Computed values

According to r2SCAN, Al$_2$O$_3$ deposited on InAs (remark: a learned potential made the glass; this method failed its lab check) has an insulator density of 3.015 g/cm³ and an insulator's optical permittivity of 2.713.
According to r2SCAN, MgRh$_2$IrO$_6$ (R3) has a quadrupole coupling size (Ir) of 626 MHz and a highest NQR line (Ir) of 313 MHz.
At the r2SCAN level, La$_2$Ir$_2$Ge (C2/c) shows a quadrupole coupling size (Ir) of 762 MHz, a highest NQR line (Ir) of 413 MHz and a field gradient's asymmetry (Ge) of 0.19.
At the r2SCAN level, a neutral tin vacancy in cubic BaSnO$_3$ (Sn-rich) shows a formation energy of 10.37 eV.